First-principles data

formula & symmetry & system & theory & result \\
\hline
MgHgSeS & P3m1 & - & r²SCAN's bands fitted to HSE06's (with spin-orbit coupling) & band gap of the bands used, in HSE06 with spin-orbit coupling 1.48 eV \\
Sr$_{2}$FePdO$_{6}$ & R$\bar{3}$ & - & r2SCAN & bulk modulus 164 GPa \\
SiTeS & P21/c & - & HSE06+D3 & volume 27.1 Å³ per atom \\
ScHf$_{4}$N$_{4}$ & I4/m & (001) surface & r2SCAN & surface energy 1.65 J/m² \\
Cu$_{2}$CoO$_{4}$ & Fd$\bar{3}$m & - & r²SCAN+U & net magnetic moment 0.14 μB per atom \\
YGa3 & P63/mmc & (10-12) surface & r2SCAN & work function 3.73 eV \\
YPb$_{2}$ & Cmcm & - & r²SCAN, for the best-conducting or the mean polarisation & energy of the lowest plasmon for the best-conducting or the mean polarisation 13.41 eV \\
Mg2HgCdS4 & I-42m & - & r²SCAN+rVV10 & density 4.28 g/cm³; energy above competing phases 43 meV/atom; cohesive energy 3.30 eV/atom \\